Computed values

Zr-doped GaN (P63mc, 2.78% of Ga sites substituted, 1.2×10²¹ cm⁻³), neutral dopants in a periodic supercell, undoped r2SCAN lattice parameters, without SOC by HSE06 on r2SCAN geometries (remark: not checked against measurements) → mean energy of the second-lowest Zr d level in the conduction band (above the valence band edge) 5.67 eV, bottom of the second-lowest Zr d level in the conduction band (above the valence band edge) 5.67 eV, top of the second-lowest Zr d level in the conduction band (above the valence band edge) 5.67 eV, filling of the second-lowest Zr d level in the conduction band 0.0 %, share on Zr of the second-lowest Zr d level in the conduction band 47 %